Simulation summary

Compound & Symmetry & Theory & Result \\
\hline
Ga4GeS7 & Pc & r2SCAN meta-GGA & gap slope with pressure 78.3 meV/GPa; theoretical gap slope with log volume -2.95 eV; theoretical least direct gap slope with log volume -3.36 eV; hydrostatic bulk modulus 37.7 GPa \\
PdTeSe & P21/m & r2SCAN meta-GGA & energy of formation -0.31 eV/atom \\
TlPbTeI & R3m & HSE06 hybrid DFT & theoretical band gap 1.41 eV \\
potassium phosphide K2P3 & Fmmm & GW (G0W0@r²SCAN) & theoretical least direct gap 1.94 eV; quasiparticle weight at valence top 0.75; quasiparticle weight at conduction bottom 0.78 \\
Hf-Mn-Ru compound Hf2MnRu & P4/mmm & r2SCAN meta-GGA & reflectance (450 nm) 50 %; reflectance (550 nm) 51 %; reflectance (633 nm) 53 %; reflectance (650 nm) 55 % \\
KAsBr4 & C2/c & r²SCAN+rVV10 & nearest neighbours (As–Br) 2.43 Å; nearest neighbours (K–Br) 3.21 Å \\
scandium rhodium oxide Sc6Rh2O & P21/c & r2SCAN meta-GGA & volume 18.3 Å³/atom \\
copper magnesium cobalt oxide CuMg6CoO8 & P4/mmm & r²SCAN+U & reflectance (450 nm) 6 %; reflectance (550 nm) 6 %; reflectance (633 nm) 10 %; reflectance (650 nm) 11 % \\
LaMnPN & P4/nmm & r2SCAN meta-GGA & energy of formation -1.24 eV/atom \\
CaBi2F11 & Ibam & r2SCAN meta-GGA & plasma frequency 1.57 eV; rms Fermi velocity 2.60 ×10⁵ m/s; resistivity times mean free path 55.8 ×10⁻¹⁶ Ω m²; lowest plasma frequency 0.54 eV; highest plasma frequency 1.97 eV; resistivity times mean free path along best axis 36.6 ×10⁻¹⁶ Ω m² \\
La4IrAsS2 & P2/m & r²SCAN+rVV10 & bulk modulus 74 GPa \\
Hf7ZrO16 & P1 & r2SCAN meta-GGA & hydrostatic bulk modulus 219 GPa \\